First-principles data

Bi2SiO5 [Cmc21] (wavelength: 589) was studied in HSE06, where its refractive index at 589 nm on HSE06's bands equals 2.12 and its birefringence at 589 nm on HSE06's bands equals 0.070.